According to PBEsol+DMFT, bismuth at the iron position in Fe3Ge in No. 221 (16.7% Bi-doped) has a largest persistent d-electron local moment in the paramagnet of 2.416 μB and a largest equal-time local magnetic moment of any d shell of 2.635 μB. At the PBEsol+DMFT level, cobalt at the aluminum position in PdAl2 in No. 225 (substitution level 1/16) shows a largest persistent d-electron local moment in the paramagnet of 0.808 μB and a largest equal-time local magnetic moment of any d shell of 1.651 μB. According to PBEsol+DMFT, a neutral vacancy on the nickel sublattice in MnNi2Al4 in No. 166 (supercell size: 28 atoms) has a largest persistent d-electron local moment in the paramagnet of 2.595 μB and a largest equal-time local magnetic moment of any d shell of 2.960 μB. At the PBEsol+DMFT level, Mn2CoAl (110) in No. 99 (8.0 Å thick) shows a largest persistent d-electron local moment in the paramagnet of 3.698 μB and a largest equal-time local magnetic moment of any d shell of 3.826 μB. At the PBEsol+DMFT level, TiTaCN in R3m shows a largest persistent d-electron local moment in the paramagnet of 0.062 μB, a largest equal-time local magnetic moment of any d shell of 1.503 μB and a m*/m_band of 1.079. According to PBEsol+DMFT, gold at the palladium position (site 1 of 2) in PdF3 in No. 150 (substitution level 1/9) has a largest persistent d-electron local moment in the paramagnet of 1.200 μB and a largest equal-time local magnetic moment of any d shell of 1.567 μB. At the PBEsol+DMFT level, Zr2Ni4GaSb in No. 164 shows a largest persistent d-electron local moment in the paramagnet of 0.060 μB, a largest equal-time local magnetic moment of any d shell of 1.030 μB and a m*/m_band of 1.190. At the PBEsol+DMFT level, FeAl in No. 221 shows a largest persistent d-electron local moment in the paramagnet of 0.557 μB and a largest equal-time local magnetic moment of any d shell of 1.720 μB. At the PBEsol+DMFT level, CoIrPt2Si2 in No. 115 shows a largest persistent d-electron local moment in the paramagnet of 0.385 μB, a largest equal-time local magnetic moment of any d shell of 1.406 μB and a m*/m_band of 1.408. At the PBEsol+DMFT level, a neutral vacancy on the vanadium sublattice in Ta2Nb3VC3 in No. 156 (supercell size: 36 atoms) shows a largest persistent d-electron local moment in the paramagnet of 0.139 μB and a largest equal-time local magnetic moment of any d shell of 1.772 μB. According to PBEsol+DMFT, cobalt at the platinum position in PtZn3 in No. 221 (substitution level 1/8) has a largest persistent d-electron local moment in the paramagnet of 0.252 μB and a largest equal-time local magnetic moment of any d shell of 1.317 μB. According to PBEsol+DMFT, CrPd4 in I4/m (remark: not the ground state) has a largest persistent d-electron local moment in the paramagnet of 4.196 μB and a largest equal-time local magnetic moment of any d shell of 4.308 μB. According to PBEsol+DMFT, lead at the germanium position in MnGaGe in No. 129 (substitution level 1/8) has a largest persistent d-electron local moment in the paramagnet of 2.078 μB and a largest equal-time local magnetic moment of any d shell of 2.669 μB. According to PBEsol+DMFT, niobium at the chromium position in CrAuSe4 in No. 10 (substitution level 1/4) has a largest persistent d-electron local moment in the paramagnet of 3.244 μB and a largest equal-time local magnetic moment of any d shell of 3.462 μB. At the PBEsol+DMFT level, Ti4C2SnPb in P2/m shows a largest persistent d-electron local moment in the paramagnet of 0.102 μB, a largest equal-time local magnetic moment of any d shell of 1.577 μB and a m*/m_band of 1.135. At the PBEsol+DMFT level, Y6NiSi2 in P-62m shows a largest persistent d-electron local moment in the paramagnet of 0.056 μB, a largest equal-time local magnetic moment of any d shell of 1.044 μB and a m*/m_band of 1.028. At the PBEsol+DMFT level, full-Heusler MnCo2Sb shows a largest persistent d-electron local moment in the paramagnet of 3.603 μB and a largest equal-time local magnetic moment of any d shell of 3.738 μB. According to PBEsol+DMFT, bromine at the oxygen position (site 1 of 3) in Sr2Cu3O5 in No. 65 (10% Br-doped) has a largest persistent d-electron local moment in the paramagnet of 0.495 μB and a largest equal-time local magnetic moment of any d shell of 0.874 μB. According to PBEsol+DMFT, a (111) surface slab of TiAl3 (~11 Å thick, outermost Al replaced by Pt) has a largest persistent d-electron local moment in the paramagnet of 0.432 μB, a largest equal-time local magnetic moment of any d shell of 1.681 μB and a m*/m_band of 1.223. According to PBEsol+DMFT, iron at the aluminum position in Cu2Sb-type MnAlGe (substitution level 1/8) has a largest persistent d-electron local moment in the paramagnet of 2.178 μB and a largest equal-time local magnetic moment of any d shell of 2.723 μB. At the PBEsol+DMFT level, niobium at the bismuth position in rhombohedral BiFeO3 in No. 161 (substitution level 1/8) shows a largest persistent d-electron local moment in the paramagnet of 4.757 μB and a largest equal-time local magnetic moment of any d shell of 4.779 μB. At the PBEsol+DMFT level, a neutral vacancy on the bismuth sublattice in NaFe2BiO6 in No. 146 (supercell size: 40 atoms) shows a largest persistent d-electron local moment in the paramagnet of 3.496 μB and a largest equal-time local magnetic moment of any d shell of 3.696 μB. According to PBEsol+DMFT, cadmium at the rhodium position in CrRh3 in No. 221 (substitution level 1/24) has a largest persistent d-electron local moment in the paramagnet of 2.429 μB and a largest equal-time local magnetic moment of any d shell of 3.076 μB. At the PBEsol+DMFT level, SrRhSn in No. 129 shows a largest persistent d-electron local moment in the paramagnet of 0.099 μB, a largest equal-time local magnetic moment of any d shell of 1.125 μB and a m*/m_band of 1.083. At the PBEsol+DMFT level, a neutral W vacancy (site 3 of 3) in V3W3N4 in P4mm (40-atom cell) shows a largest persistent d-electron local moment in the paramagnet of 0.262 μB and a largest equal-time local magnetic moment of any d shell of 1.770 μB. At the PBEsol+DMFT level, a (110) film of VCoAs (about 8 Å thick (on the ordered crystal's own axes), with Fe for the outermost Co) shows a largest persistent d-electron local moment in the paramagnet of 0.636 μB, a largest equal-time local magnetic moment of any d shell of 2.010 μB and a m*/m_band of 1.513. According to PBEsol+DMFT, VMnAl2 in No. 123 has a largest persistent d-electron local moment in the paramagnet of 2.372 μB and a largest equal-time local magnetic moment of any d shell of 2.821 μB. According to PBEsol+DMFT, RhSbO4 in I41md has a largest persistent d-electron local moment in the paramagnet of 0.000 μB and a largest equal-time local magnetic moment of any d shell of 1.014 μB. According to PBEsol+DMFT, MnGa2SbO8 in No. 65 has a largest persistent d-electron local moment in the paramagnet of 2.281 μB and a largest equal-time local magnetic moment of any d shell of 2.686 μB. According to PBEsol+DMFT, Mn substituting for Fe in Ru2FeAl in R-3m (1 in 8) has a largest persistent d-electron local moment in the paramagnet of 2.864 μB and a largest equal-time local magnetic moment of any d shell of 3.191 μB. According to PBEsol+DMFT, Heusler TiFe2Ga has a largest persistent d-electron local moment in the paramagnet of 0.464 μB and a largest equal-time local magnetic moment of any d shell of 1.765 μB. At the PBEsol+DMFT level, SrNiGe3 in No. 107 shows a largest persistent d-electron local moment in the paramagnet of 0.032 μB and a largest equal-time local magnetic moment of any d shell of 0.968 μB.